orthorhombic Rh1 Zr1(010) surface (Cmcm)
functional: the study of adsorption in BEEF-vdW (on RPBE's structures)
standard deviation of the oxygen adsorption energy over the BEEF-vdW ensemble: 0.27 eV